[r2SCAN] Al₂NiPtTi₂ in P6̄m2: density of states within about 0.2 eV of the Fermi level = 0.733 states/eV per atom, Drude plasma energy (mean over directions) = 4.787 eV, Drude plasma energy (in the basal plane) = 3.163 eV, Drude plasma energy (along c) = 6.982 eV, resistivity times mean free path, ρλ (mean over directions) = 9.391 10⁻¹⁶ Ω m², resistivity times mean free path, ρλ (in the basal plane) = 19.56 10⁻¹⁶ Ω m²
[rVV10] VWS₃Se in P3m1, +1.5% biaxial strain in the (0001) plane, other dimensions held: density of states within about 0.2 eV of the Fermi level = 0.342 states/eV per atom, spin polarisation near the Fermi level = -67.73 %, largest spin moment on one atom = 0.797 μB, energy relative to the unstrained cell = 6.069 meV/atom, mean in-plane stress, positive in tension = 3.293 GPa
[PBEsol] AlGaNAs in P222₁, +2% biaxial strain in the (010) plane (remark: doubtful: the average over energy may be far from the value at the Fermi level itself, and can even change the other way): density of states within about 0.2 eV of the Fermi level = 0.177 states/eV per atom
[PBEsol] PbCo₂La₂Si in P4mm, on the lattice of La2Co2GeSi: density of states within about 0.2 eV of the Fermi level = 0.698 states/eV per atom, spin polarisation near the Fermi level = 35.12 %, largest spin moment on one atom = 0.308 μB
[LDA] IrPd₇ in Fm3̄m: density of states within about 0.2 eV of the Fermi level = 1.722 states/eV per atom
[PBEsol] Mo₃Ti in Immm: density of states within about 0.2 eV of the Fermi level = 0.648 states/eV per atom, mean Fermi velocity = 5.190 10⁵ m/s, Drude plasma energy (mean over directions) = 6.436 eV, resistivity times mean free path, ρλ (mean over directions) = 7.925 10⁻¹⁶ Ω m²
[r²SCAN+SOC] GaHg₃Sr in I4mm, +0.75% uniaxial strain along [100]: density of states within about 0.2 eV of the Fermi level = 0.413 states/eV per atom
[LDA] ZrRu2Sn in Fm-3m, +1% biaxial strain in the (001) plane: density of states within about 0.2 eV of the Fermi level = 0.118 states/eV per atom
[PBEsol] Al₅P₄Sb in R3m, +1% biaxial strain in the (0001) plane, other dimensions held: density of states within about 0.2 eV of the Fermi level = 0.045 states/eV per atom, energy relative to the unstrained cell = 2.291 meV/atom, mean in-plane stress, positive in tension = 1.722 GPa
[TPSS] Sr2AgHg in Amm2: density of states within about 0.2 eV of the Fermi level = 0.669 states/eV per atom, mean Fermi velocity = 4.341 10⁵ m/s
[r2SCAN] Zr₂Si₂TeSe in P4mm: density of states within about 0.2 eV of the Fermi level = 0.132 states/eV per atom, shear modulus (Hill average) = 48.75 GPa, Young's modulus (Hill average) = 112.8 GPa, elastic constant C11 = 211.0 GPa, elastic constant C12 = 42.82 GPa, elastic constant C13 = 32.28 GPa
[PBEsol] InPd₃ in Pm3̄m, -1.6% uniaxial strain along [110]: density of states within about 0.2 eV of the Fermi level = 0.819 states/eV per atom, mean Fermi velocity = 3.541 10⁵ m/s, energy relative to the unstrained cell = 1.675 meV/atom, uniaxial stress, positive in tension = -2.356 GPa
[HSE12s+SOC] AlRuY in P6̄m2, on the lattice of YRuGa: density of states within about 0.2 eV of the Fermi level = 0.524 states/eV per atom, mean Fermi velocity = 5.817 10⁵ m/s
[SG4] AlZn₃Ca₂ in Cm: density of states within about 0.2 eV of the Fermi level = 0.462 states/eV per atom
[HSE06] SnRuIrTi in I4̄m2: density of states within about 0.2 eV of the Fermi level = 0.233 states/eV per atom, mean Fermi velocity = 7.553 10⁵ m/s
[r2SCAN] Ga₃Ir₄Si in P4/mmm: density of states within about 0.2 eV of the Fermi level = 0.258 states/eV per atom